wurtzite gallium mononitride, Ca–Cd defect pair (CaGa–CdGa), charge +1, spin 3/2, about C1 symmetry, nucleus: Ga with 4 N at 1.91 to 1.94 Å, 5.45 Å from the atom with the most spin / DD-PBE0 on HSE06 geometries (remark: a state with opposed spins is lower; the ground state is unsure) / nuclear quadrupole coupling constant (NQCC) of gallium-69 10.0 MHz / Voronoi atomic spin population ρ -0.005 electrons